DFT-PBEsol gives Ni2ZrTi [P-1] (4 + 4 superlattice) a density of states within about 0.4 eV of the Fermi energy of 0.864 states/eV per atom.